DFT results

At the r2SCAN level, Na7CuF9 (P1) shows a volume of 13 Å3/atom. At the PBE level, triclinic copper tantalum oxide (Cu$_2$Ta$_4$O$_{11}$) (P1) (spin-paired calculation) shows a volume of 13 Å3/atom.